PBEsol energies in the five-frequency model predicts that Sb impurity in Ag at 290 °C and −0.2 GPa (remark: positive pressure is hydrostatic tension) has an activation energy Q for solute diffusion of 1.60 eV.
PBEsol energies in the five-frequency model gives Sb in Cu at 330 °C and −1.5 GPa (remark: positive pressure is hydrostatic tension) an activation energy Q for solute diffusion of 1.80 eV.